Calculated properties

Task: estimate the r2SCAN result for a Ga atom (bonded to 5 O at 1.85 to 2.03 Å) in amorphous InGaZnO4 of low density (4.75 g/cm³) (defect-free, quenched sample 5) (remark: such values missed their lab check; a learned potential made the glass).
Answer: ⁷¹Ga QCC (C_Q) -12.3 MHz and EFG asymmetry parameter η 0.48